r2SCAN gives Lu at the Y position (Lu_Y) (3-fold site) in Y3InN2 in P6_3/mmc (1/18 substitution) a unit-cell edge length a of 3.502 Å, a lattice constant c of 21.28 Å, a doped-site bond distance d_avg, averaged over the 3 nearest neighbours of 2.320 Å and a relative change in mean atomic volume of -0.552 %.

r2SCAN gives Ba2Sn3S8 in C2/m a unit-cell edge length a of 15.02 Å, a lattice parameter b of 7.683 Å and a lattice constant c of 6.609 Å.

r2SCAN predicts that SrPdNiZn in R3m has a unit-cell edge length a of 4.288 Å and a lattice constant c of 15.60 Å.

r2SCAN predicts that MnCu14Zn in Amm2 has a unit-cell edge length a of 8.308 Å, a lattice parameter b of 5.143 Å and a lattice constant c of 8.834 Å.

rVV10 gives Cl substituting for S (site 4 of 4) in V2TaMoS8 in P-6m2 (1 in 24) a unit-cell edge length a of 3.251 Å, a lattice constant c of 24.44 Å, a doped-site bond distance d_avg, averaged over the 3 nearest neighbours of 2.554 Å and a relative change in mean atomic volume of -0.175 %.

PBEsol predicts that D03 Fe3Si has a unit-cell edge length a of 5.528 Å. In the lab, it shows a = 5.67 Å (gupeiite).

r2SCAN gives MgTi5Ni6 in C2/m a unit-cell edge length a of 7.408 Å, a lattice parameter b of 12.65 Å and a lattice constant c of 4.223 Å.

r2SCAN predicts that Bi at the Te position (Bi_Te) (site 2 of 3) in Zn2SeTe in Cm (1/9 substitution) has a unit-cell edge length a of 15.58 Å, a lattice parameter b of 4.100 Å, a lattice constant c of 10.00 Å, a doped-site bond distance d_avg, averaged over the 4 nearest neighbours of 2.659 Å and a relative change in mean atomic volume of 0.249 %.

r2SCAN predicts that Si substituting for In in InTe in Fm-3m (1 in 16) has a unit-cell edge length a of 6.209 Å, a doped-site bond distance d_avg, averaged over the 6 nearest neighbours of 3.003 Å and a relative change in mean atomic volume of -1.043 %.

r2SCAN predicts that Nb3IrPt2 in P4/mmm has a unit-cell edge length a of 2.821 Å, a lattice constant c of 12.10 Å, a density ρ of 14.85 g/cm³, an average nearest-neighbour interatomic distance of 2.800 Å and a closest atom–atom distance of 2.779 Å.

r2SCAN gives Y at the Ca position (Y_Ca) in CaTeO4 in Pbcn (1/8 substitution) a unit-cell edge length a of 5.199 Å, a lattice parameter b of 12.69 Å, a lattice constant c of 5.056 Å, a doped-site bond distance d_avg, averaged over the 6 nearest neighbours of 2.315 Å and a relative change in mean atomic volume of 0.366 %.

r2SCAN predicts that Ti2Ru5Al3 in P-1 has a unit-cell edge length a of 3.040 Å, a lattice parameter b of 6.717 Å and a lattice constant c of 6.723 Å.

r2SCAN gives Zr2PtSi2Ge in Pmn2_1 a unit-cell edge length a of 4.033 Å, a lattice parameter b of 6.566 Å, a lattice constant c of 7.576 Å, a density ρ of 8.381 g/cm³, an average nearest-neighbour interatomic distance of 2.572 Å and a closest atom–atom distance of 2.438 Å.

r2SCAN predicts that CaNb2Ir2 in I4/mmm has a unit-cell edge length a of 4.459 Å and a lattice constant c of 10.36 Å.

r2SCAN gives Sn at the Cu position (Sn_Cu) in stannite Cu2CdGeSe4 (1/8 substitution) a unit-cell edge length a of 5.847 Å, a lattice constant c of 11.37 Å, a doped-site bond distance d_avg, averaged over the 4 nearest neighbours of 2.837 Å and a relative change in mean atomic volume of 5.175 %.

PBEsol predicts that a thin film exposing the (110) face of HgZnS2 (film thickness ~8 Å, plane indexed on the ordered lattice) has a unit-cell edge length a of 6.830 Å, a lattice parameter b of 6.830 Å, an average nearest-neighbour interatomic distance of 2.323 Å and a vertical height h between the lowest and highest atoms of 6.578 Å.

r2SCAN predicts that Ti2Mo2CN in Imm2 has a unit-cell edge length a of 4.179 Å, a lattice parameter b of 4.271 Å, a lattice constant c of 8.502 Å, a density ρ of 6.864 g/cm³, an average nearest-neighbour interatomic distance of 2.035 Å and a closest atom–atom distance of 2.006 Å.

r2SCAN gives H at the N position (H_N) (next to 2 Nb and 4 Ta) in TaNb2N3 in P2_1/m (1/12 substitution) a unit-cell edge length a of 2.976 Å, a lattice parameter b of 5.529 Å, a lattice constant c of 7.896 Å, a doped-site bond distance d_avg, averaged over the 6 nearest neighbours of 2.205 Å and a relative change in mean atomic volume of -0.165 %.

r2SCAN predicts that Ag substituting for Cu (site 1 of 2) in Cu2InAlO4 in Pmma (1 in 8) has a unit-cell edge length a of 11.54 Å, a lattice parameter b of 3.052 Å, a lattice constant c of 5.409 Å, a doped-site bond distance d_avg, averaged over the 2 nearest neighbours of 2.031 Å and a relative change in mean atomic volume of 0.919 %.

r2SCAN gives Nb at the Cu position (Nb_Cu) in theta-Al2Cu in I4/mcm (dopant: Nb, 25%) a unit-cell edge length a of 6.058 Å, a lattice constant c of 5.090 Å, a doped-site bond distance d_avg, averaged over the 10 nearest neighbours of 2.691 Å and a relative change in mean atomic volume of 8.139 %.

r2SCAN gives Fr2Ga3 in Cm a unit-cell edge length a of 8.914 Å, a lattice parameter b of 17.29 Å and a lattice constant c of 14.10 Å.

r2SCAN predicts that Ta at the Mg position (Ta_Mg) in AlB2-type MgB2 (1/18 substitution) has a unit-cell edge length a of 3.068 Å, a lattice constant c of 3.493 Å, a doped-site bond distance d_avg, averaged over the 12 nearest neighbours of 2.446 Å and a relative change in mean atomic volume of -0.557 %.

r2SCAN gives Co at the Ni position (Co_Ni) in PtNi2Cu5 in Pbam (1/8 substitution) a unit-cell edge length a of 5.111 Å, a lattice parameter b of 10.21 Å, a lattice constant c of 3.605 Å, a doped-site bond distance d_avg, averaged over the 12 nearest neighbours of 2.565 Å and a relative change in mean atomic volume of 0.532 %.

r2SCAN predicts that Y at the La position (Y_La) in LaScB2O6 in R-3 (1/4 substitution) has a unit-cell edge length a of 4.949 Å, a lattice constant c of 16.41 Å, a doped-site bond distance d_avg, averaged over the 6 nearest neighbours of 2.344 Å and a relative change in mean atomic volume of -1.841 %.

rev-vdW-DF2 gives Ge4SSe3 in Cmc2_1 a unit-cell edge length a of 7.694 Å, a lattice parameter b of 8.709 Å, a lattice constant c of 10.94 Å, a density ρ of 5.068 g/cm³, an average nearest-neighbour interatomic distance of 2.522 Å and an average layer-to-layer distance of 5.471 Å.

r2SCAN gives Mo4As3P in Pm a unit-cell edge length a of 5.956 Å, a lattice parameter b of 3.349 Å and a lattice constant c of 6.352 Å.

r2SCAN gives W at the Nb position (W_Nb) in TiNbCo6 in P-6m2 (1/6 substitution) a unit-cell edge length a of 5.074 Å, a lattice constant c of 4.085 Å, a doped-site bond distance d_avg, averaged over the 12 nearest neighbours of 2.525 Å and a relative change in mean atomic volume of -0.390 %.

r2SCAN predicts that Ge at the Ga position (Ge_Ga) in Ga2Se2Te in I4_1md (1/16 substitution) has a unit-cell edge length a of 7.367 Å, a lattice constant c of 10.80 Å, a doped-site bond distance d_avg, averaged over the 4 nearest neighbours of 2.612 Å and a relative change in mean atomic volume of 0.411 %.

r²SCAN+D3(BJ) gives Hf at the Ti position (Hf_Ti) in 1T-TiSe2 in P-3m1 (1/9 substitution) a unit-cell edge length a of 3.560 Å, a lattice constant c of 6.069 Å, a doped-site bond distance d_avg, averaged over the 6 nearest neighbours of 2.629 Å and a relative change in mean atomic volume of 1.851 %.

r2SCAN predicts that Cd at the In position (Cd_In) in LaAgInGa in F-43m (dopant: Cd, 25%) (remark: doubtful: the k-mesh, or the interpolation on it, may be too coarse) has a unit-cell edge length a of 7.164 Å, a doped-site bond distance d_avg, averaged over the 8 nearest neighbours of 3.092 Å and a relative change in mean atomic volume of -0.980 %.

r2SCAN gives Mg3Au12In in P4/mmm a unit-cell edge length a of 4.098 Å and a lattice constant c of 16.76 Å.

r2SCAN gives RbTl2NbSe4 in I-42m a unit-cell edge length a of 7.933 Å, a lattice constant c of 8.367 Å, a density ρ of 5.695 g/cm³, an average nearest-neighbour interatomic distance of 2.744 Å and a mean interatomic distance between niobium and its 4 nearest neighbouring atoms of 2.410 Å.